Calculated properties

rhombohedral Ni$_{3}$Rh$_{3}$Se$_{8}$ in R$\bar{3}$m
functional: r2SCAN
electron occupation of the 3d subshell per nickel atom: 8.7
centre of gravity of the occupied Ni 3d states with respect to the Fermi energy: -2.09 eV
electron occupation of the 4d subshell per rhodium atom: 8.0
centre of gravity of the occupied Rh 4d states with respect to the Fermi energy: -2.87 eV
electron occupation of the 4p subshell per selenium atom: 4.4
centre of gravity of the occupied Se 4p states with respect to the Fermi energy: -4.06 eV

Ir2Pt in Immm
functional: r2SCAN
electron occupation of the 5d subshell per iridium atom: 7.8
centre of gravity of the occupied Ir 5d states with respect to the Fermi energy: -3.78 eV
electron occupation of the 5d subshell per platinum atom: 8.8
centre of gravity of the occupied Pt 5d states with respect to the Fermi energy: -4.30 eV

monoclinic Ba$_{2}$O$_{6}$PdTe in C2/m
functional: r2SCAN
electron occupation of the 5p subshell per barium atom: 5.9
DOS-weighted average of E − E$_{VBM}$ over occupied Ba 5p states: -11.65 eV
electron occupation of the 4d subshell per palladium atom: 8.5
DOS-weighted average of E − E$_{VBM}$ over occupied Pd 4d states: -2.55 eV
electron occupation of the 5s subshell per tellurium atom: 0.7
DOS-weighted average of E − E$_{VBM}$ over occupied Te 5s states: -9.99 eV

Ni4Cu3In in Pmma
functional: r2SCAN
electron occupation of the 5p subshell per indium atom: 2.7
centre of gravity of the occupied In 5p states with respect to the Fermi energy: -3.95 eV

CsLuNiO3 in Cmcm
functional: r2SCAN+U
electron occupation of the 5p subshell per cesium atom: 5.9
DOS-weighted average of E − E$_{VBM}$ over occupied Cs 5p states: -8.06 eV
electron occupation of the 5d subshell per lutetium atom: 1.3
DOS-weighted average of E − E$_{VBM}$ over occupied Lu 5d states: -3.07 eV
electron occupation of the 4f subshell per lutetium atom: 14
DOS-weighted average of E − E$_{VBM}$ over occupied Lu 4f states: -2.19 eV

tetragonal In$_{3}$Ni$_{12}$Ta in P4/mmm
functional: r2SCAN
electron occupation of the 5p subshell per indium atom: 2.5
centre of gravity of the occupied In 5p states with respect to the Fermi energy: -4.04 eV

monoclinic Au$_{2}$CLa$_{6}$Rh in P2$_{1}$/c
functional: r2SCAN
electron occupation of the 5d subshell per gold atom: 9.5
centre of gravity of the occupied Au 5d states with respect to the Fermi energy: -4.91 eV
electron occupation of the 2p subshell per carbon atom: 3.1
centre of gravity of the occupied C 2p states with respect to the Fermi energy: -1.80 eV

orthorhombic Ba$_{2}$MnS$_{3}$ in Pnma
functional: r2SCAN+rVV10
electron occupation of the 5p subshell per barium atom: 6.0
DOS-weighted average of E − E$_{VBM}$ over occupied Ba 5p states: -12.18 eV
electron occupation of the 3d subshell per manganese atom: 5.4
DOS-weighted average of E − E$_{VBM}$ over occupied Mn 3d states: -2.33 eV
electron occupation of the 3p subshell per sulfur atom: 5.3
DOS-weighted average of E − E$_{VBM}$ over occupied S 3p states: -1.94 eV

monoclinic CNb$_{4}$Te$_{5}$ in C2/m
functional: r2SCAN
electron occupation of the 4d subshell per niobium atom: 4.2
centre of gravity of the occupied Nb 4d states with respect to the Fermi energy: -3.06 eV
electron occupation of the 2p subshell per carbon atom: 3.2
centre of gravity of the occupied C 2p states with respect to the Fermi energy: -4.65 eV
electron occupation of the 5s subshell per tellurium atom: 1.8
centre of gravity of the occupied Te 5s states with respect to the Fermi energy: -11.62 eV

monoclinic Ag$_{3}$As$_{2}$Sr in C2/m
functional: r2SCAN
electron occupation of the 4d subshell per silver atom: 9.8
centre of gravity of the occupied Ag 4d states with respect to the Fermi energy: -4.93 eV
electron occupation of the 4s subshell per arsenic atom: 1.8
centre of gravity of the occupied As 4s states with respect to the Fermi energy: -11.13 eV
electron occupation of the 4p subshell per arsenic atom: 4.3
centre of gravity of the occupied As 4p states with respect to the Fermi energy: -3.08 eV

Sr2Cu2Sn in C2/c
functional: r2SCAN
electron occupation of the 3d subshell per copper atom: 9.8
centre of gravity of the occupied Cu 3d states with respect to the Fermi energy: -2.97 eV
electron occupation of the 5s subshell per tin atom: 1.7
centre of gravity of the occupied Sn 5s states with respect to the Fermi energy: -7.36 eV
electron occupation of the 5p subshell per tin atom: 4.0
centre of gravity of the occupied Sn 5p states with respect to the Fermi energy: -2.06 eV

orthorhombic Mg$_{5}$Zn in Amm2
functional: r2SCAN
electron occupation of the 3d subshell per zinc atom: 10
centre of gravity of the occupied Zn 3d states with respect to the Fermi energy: -7.47 eV

tetragonal CuPt$_{4}$Sc$_{5}$ in P4/mmm
functional: r2SCAN
electron occupation of the 3d subshell per scandium atom: 1.8
centre of gravity of the occupied Sc 3d states with respect to the Fermi energy: -2.85 eV
electron occupation of the 5d subshell per platinum atom: 9.0
centre of gravity of the occupied Pt 5d states with respect to the Fermi energy: -3.90 eV
electron occupation of the 3d subshell per copper atom: 9.7
centre of gravity of the occupied Cu 3d states with respect to the Fermi energy: -3.24 eV

trigonal MoSe$_{6}$W$_{2}$ in P3m1
functional: r2SCAN+rVV10
electron occupation of the 5d subshell per tungsten atom: 5.0
DOS-weighted average of E − E$_{VBM}$ over occupied W 5d states: -3.14 eV
electron occupation of the 4d subshell per molybdenum atom: 5.2
DOS-weighted average of E − E$_{VBM}$ over occupied Mo 4d states: -3.05 eV
electron occupation of the 4p subshell per selenium atom: 4.2
DOS-weighted average of E − E$_{VBM}$ over occupied Se 4p states: -3.64 eV

tetragonal GaIrZr$_{4}$ in I422
functional: r2SCAN
electron occupation of the 4p subshell per gallium atom: 2.5
centre of gravity of the occupied Ga 4p states with respect to the Fermi energy: -2.45 eV

hexagonal AlAuCuZr in P6$_{3}$mc
functional: r2SCAN
electron occupation of the 4d subshell per zirconium atom: 3.2
centre of gravity of the occupied Zr 4d states with respect to the Fermi energy: -2.51 eV
electron occupation of the 3d subshell per copper atom: 9.7
centre of gravity of the occupied Cu 3d states with respect to the Fermi energy: -3.50 eV
electron occupation of the 5d subshell per gold atom: 9.5
centre of gravity of the occupied Au 5d states with respect to the Fermi energy: -5.87 eV